A Zn atom (bonded to 4 O; 3.91 Å from the defect) at interstitial H (charge -1; as H on metal; nearest metals Zn at 1.7 Å, Zn at 1.7 Å, Zn at 2.8 Å, Ga at 2.8 Å and Zn at 3.1 Å) in amorphous gallium zinc oxide with an atomic Ga:Zn ratio of 1:2 was studied in LAK on r2SCAN geometries (remark: such values missed their lab check; a learned potential made the glass; usually not the lowest form at this charge), where its quadrupole coupling C_Q of ⁶⁷Zn equals 28.9 MHz.
Within HSE06 on r2SCAN geometries, a Zn atom (bonded to 4 O at 1.93 to 2.05 Å) in amorphous gallium zinc oxide with an atomic Ga:Zn ratio of 2:1 (undefected host, quenched structure no. 1) (remark: such values missed their lab check; a learned potential made the glass) is found to have a quadrupole coupling C_Q of ⁶⁷Zn of -26.2 MHz.
Within HSE06 on r2SCAN geometries, a Zn atom (bonded to 4 O; 3.82 Å from the defect) at an O vacancy (charge 0; the missing O was bonded to 2 In, 1 Ga and 1 Zn; nearest metals In at 1.5 Å, In at 1.7 Å, Ga at 2.3 Å, Zn at 2.9 Å and Ga at 3.4 Å) in amorphous 3:1:2 indium-gallium-zinc oxide (remark: such values missed their lab check; a learned potential made the glass; includes a lasting rearrangement of the glass) is found to have a quadrupole coupling C_Q of ⁶⁷Zn of -21.4 MHz.
A Zn atom (neighbours O at 1.87, 1.89 and 1.97 Å; nearest metal Ga at 2.95 Å; 2.3 Å from the defect) at an O vacancy (charge +2; the missing O was bonded to 1 In, 1 Ga and 1 Zn; nearest metals Zn at 2.3 Å, Zn at 2.8 Å, Ga at 3.0 Å, Ga at 3.0 Å and In at 3.2 Å) in a-InGaZnO4 (cooling rate 3 K/ps) was studied in HSE06 on r2SCAN geometries (remark: such values missed their lab check; a learned potential made the glass), where its quadrupole coupling C_Q of ⁶⁷Zn equals 55.1 MHz and its field-gradient asymmetry η equals 0.37.
Within HSE06 on r2SCAN geometries, a Zn atom (bonded to 4 O at 1.94 to 2.07 Å) in amorphous 2:1:1 indium-gallium-zinc oxide (undefected host, quenched structure no. 4) (remark: such values missed their lab check; a learned potential made the glass) is found to have a quadrupole coupling C_Q of ⁶⁷Zn of -20.5 MHz.
Within r2SCAN, a Zn atom (bonded to 4 O; 3.72 Å from the defect) at an O vacancy holding one H (charge +1; as H on metal; the missing O was bonded to 2 In and 2 Zn; nearest metals In at 1.9 Å, Zn at 1.9 Å, In at 2.4 Å, Zn at 2.4 Å and Zn at 3.7 Å) in amorphous 2:1:3 indium-gallium-zinc oxide (remark: such values missed their lab check; a learned potential made the glass) is found to have a quadrupole coupling C_Q of ⁶⁷Zn of 20.0 MHz and a field-gradient asymmetry η of 0.21.
Within HSE06 on r2SCAN geometries, a Zn atom (bonded to 5 O; to 4 O without the defect; 3.62 Å from the defect) at an O vacancy holding one H (charge +1; as H on metal; the missing O was bonded to 1 In, 1 Ga and 1 Zn; nearest metals Ga at 1.8 Å, In at 2.1 Å, Zn at 2.5 Å, Ga at 2.8 Å and Zn at 3.4 Å) in amorphous 1:2:1 indium-gallium-zinc oxide (remark: such values missed their lab check; a learned potential made the glass) is found to have a quadrupole coupling C_Q of ⁶⁷Zn of -12.3 MHz.
A Zn atom (bonded to 4 O; 2.68 Å from the defect) at an O vacancy (charge +2; the missing O was bonded to 4 Zn; nearest metals Zn at 2.4 Å, Zn at 2.5 Å, Zn at 2.5 Å, Zn at 2.7 Å and Zn at 3.6 Å) in amorphous gallium zinc oxide with an atomic Ga:Zn ratio of 1:5 was studied in HSE06 on r2SCAN geometries (remark: such values missed their lab check; a learned potential made the glass), where its quadrupole coupling C_Q of ⁶⁷Zn equals 37.1 MHz.
Within LAK on r2SCAN geometries, a Zn atom (bonded to 4 O; to 5 O without the defect; 3.99 Å from the defect) at interstitial H (charge -1; as a hydroxyl; nearest metals Ga at 2.3 Å, Zn at 2.4 Å, Zn at 2.7 Å, Zn at 2.8 Å and In at 3.0 Å) in amorphous 1:3:6 indium-gallium-zinc oxide (remark: such values missed their lab check; a learned potential made the glass; metals trap two of the electrons, and in HSE06 such forms are almost never as stable as charge +1) is found to have a quadrupole coupling C_Q of ⁶⁷Zn of -18.3 MHz.
Within HSE06 on r2SCAN geometries, a Zn atom (bonded to 4 O; to 5 O without the defect; 3.77 Å from the defect) at interstitial H (charge -1; as H on metal; nearest metals Ga at 1.6 Å, Ga at 2.4 Å, Zn at 2.5 Å, Zn at 3.0 Å and In at 3.5 Å) in amorphous In-Ga-Zn oxide (In:Ga:Zn = 2:2:1) (remark: such values missed their lab check; a learned potential made the glass; usually not the lowest form at this charge; includes a lasting rearrangement of the glass) is found to have a quadrupole coupling C_Q of ⁶⁷Zn of 9.1 MHz.
Within LAK on r2SCAN geometries, a Zn atom (bonded to 4 O; 3.37 Å from the defect) at an O vacancy holding two H (charge +2; as one H on metal and a hydroxyl; the missing O was bonded to 2 In and 2 Zn; nearest metals Zn at 1.8 Å, In at 2.1 Å, In at 2.4 Å, Zn at 3.0 Å and Ga at 3.4 Å) in amorphous 1:1:2 indium-gallium-zinc oxide (remark: such values missed their lab check; a learned potential made the glass) is found to have a quadrupole coupling C_Q of ⁶⁷Zn of 20.1 MHz.
A Zn atom (neighbours O at 1.93, 1.97, 2.04 and 2.04 Å; nearest metal Zn at 2.97 Å; 3.81 Å from the defect) at an O vacancy (charge +2; the missing O was bonded to 2 Ga and 1 Zn; nearest metals Zn at 2.1 Å, Ga at 2.3 Å, Ga at 2.8 Å, Zn at 3.1 Å and In at 3.1 Å) in amorphous 2:1:2 indium-gallium-zinc oxide was studied in r2SCAN (remark: such values missed their lab check; a learned potential made the glass), where its quadrupole coupling C_Q of ⁶⁷Zn equals -18.3 MHz and its field-gradient asymmetry η equals 0.34.
Within LAK on r2SCAN geometries, a Zn atom (bonded to 4 O; 2.62 Å from the defect) at interstitial H (charge -1; as H on metal; nearest metals Zn at 1.7 Å, In at 1.8 Å, Zn at 2.6 Å, Ga at 3.2 Å and Zn at 3.2 Å) in amorphous 1:1:4 indium-gallium-zinc oxide (remark: such values missed their lab check; a learned potential made the glass; usually not the lowest form at this charge) is found to have a quadrupole coupling C_Q of ⁶⁷Zn of 21.0 MHz.
A Zn atom (bonded to 4 O and 1 H; to 4 O without the defect; 1.83 Å from the defect) at interstitial H (charge -1; as H on metal; nearest metals Zn at 1.7 Å, Zn at 1.8 Å, Zn at 2.5 Å, Zn at 2.6 Å and Zn at 3.0 Å) in amorphous indium zinc oxide with an atomic In:Zn ratio of 1:3 was studied in LAK on r2SCAN geometries (remark: such values missed their lab check; a learned potential made the glass; usually not the lowest form at this charge; includes a lasting rearrangement of the glass), where its quadrupole coupling C_Q of ⁶⁷Zn equals -4.5 MHz.
A Zn atom (bonded to 4 O at 1.90 to 1.98 Å) in amorphous gallium zinc oxide with an atomic Ga:Zn ratio of 5:1 (undefected host, quenched structure no. 1) was studied in HSE06 on r2SCAN geometries (remark: such values missed their lab check; a learned potential made the glass), where its quadrupole coupling C_Q of ⁶⁷Zn equals -13.3 MHz.
A Zn atom (bonded to 4 O; 3.43 Å from the defect) at an O vacancy holding two H (charge +2; as one H on metal and a hydroxyl; the missing O was bonded to 2 In, 1 Ga and 1 Zn; nearest metals Ga at 1.9 Å, Zn at 2.4 Å, In at 2.7 Å, In at 3.0 Å and In at 3.7 Å) in amorphous 3:2:1 indium-gallium-zinc oxide was studied in HSE06 on r2SCAN geometries (remark: such values missed their lab check; a learned potential made the glass), where its quadrupole coupling C_Q of ⁶⁷Zn equals 34.1 MHz.
Within r2SCAN, a Zn atom (bonded to 4 O at 1.92 to 2.04 Å) in amorphous indium zinc oxide with an atomic In:Zn ratio of 1:1 (undefected host, quenched structure no. 1) (remark: such values missed their lab check; a learned potential made the glass) is found to have a quadrupole coupling C_Q of ⁶⁷Zn of 18.5 MHz and a field-gradient asymmetry η of 0.38.
A Zn atom (bonded to 4 O; 2.61 Å from the defect) at interstitial H (charge +1; as a hydroxyl; nearest metals Ga at 2.5 Å, Zn at 2.6 Å, Zn at 2.6 Å, Zn at 2.7 Å and Zn at 2.7 Å) in amorphous 1:3:2 indium-gallium-zinc oxide was studied in LAK on r2SCAN geometries (remark: such values missed their lab check; a learned potential made the glass), where its quadrupole coupling C_Q of ⁶⁷Zn equals -12.0 MHz.
A Zn atom (bonded to 5 O at 2.00 to 2.34 Å) in amorphous 10:1:1 indium-gallium-zinc oxide (undefected host, quenched structure no. 3) was studied in r2SCAN (remark: such values missed their lab check; a learned potential made the glass), where its quadrupole coupling C_Q of ⁶⁷Zn equals -8.2 MHz and its field-gradient asymmetry η equals 0.62.
A Zn atom (bonded to 4 O; 3.99 Å from the defect) at interstitial H (charge -1; as a hydroxyl; nearest metals In at 2.6 Å, In at 2.8 Å, Zn at 2.8 Å, In at 2.9 Å and Zn at 3.0 Å) in amorphous 4:2:3 indium-gallium-zinc oxide was studied in LAK on r2SCAN geometries (remark: such values missed their lab check; a learned potential made the glass; it may ionize in a larger cell; metals trap two of the electrons, and in HSE06 such forms are almost never as stable as charge +1), where its quadrupole coupling C_Q of ⁶⁷Zn equals -21.4 MHz.
A Zn atom (bonded to 4 O; 2.40 Å from the defect) at interstitial H (charge -1; as a hydroxyl; nearest metals Zn at 2.4 Å, In at 2.6 Å, In at 2.8 Å, In at 2.9 Å and In at 3.1 Å) in amorphous 5:1:6 indium-gallium-zinc oxide was studied in r2SCAN (remark: such values missed their lab check; a learned potential made the glass; metals trap two of the electrons, and in HSE06 such forms are almost never as stable as charge +1; includes a lasting rearrangement of the glass), where its quadrupole coupling C_Q of ⁶⁷Zn equals -19.1 MHz and its field-gradient asymmetry η equals 0.18.
A Zn atom (bonded to 4 O at 1.90 to 2.39 Å) in amorphous In-Ga-Zn oxide (In:Ga:Zn = 4:1:1) (defect-free, quenched sample 1) was studied in LAK on r2SCAN geometries (remark: such values missed their lab check; a learned potential made the glass), where its quadrupole coupling C_Q of ⁶⁷Zn equals 33.7 MHz.
A Zn atom (bonded to 4 O at 1.93 to 2.20 Å) in amorphous Ga-Zn oxide (Ga:Zn = 1:1) (defect-free, quenched sample 2) was studied in LAK on r2SCAN geometries (remark: such values missed their lab check; a learned potential made the glass), where its quadrupole coupling C_Q of ⁶⁷Zn equals 24.2 MHz.
A Zn atom (bonded to 4 O; 2.51 Å from the defect) at interstitial H (charge +1; as a hydroxyl; nearest metals Zn at 2.5 Å, Zn at 2.6 Å, In at 2.6 Å, In at 2.6 Å and Zn at 2.8 Å) in amorphous indium zinc oxide with an atomic In:Zn ratio of 1:2 was studied in HSE06 on r2SCAN geometries (remark: such values missed their lab check; a learned potential made the glass), where its quadrupole coupling C_Q of ⁶⁷Zn equals 29.1 MHz.